[WC] Tl4Cu3AgS4 (#121) (remark: doubtful: it includes the strain energy of another functional's geometry): mixing enthalpy with respect to P4/nmm TlCuS and P4/nmm TlAgS = 16.38 meV atom⁻¹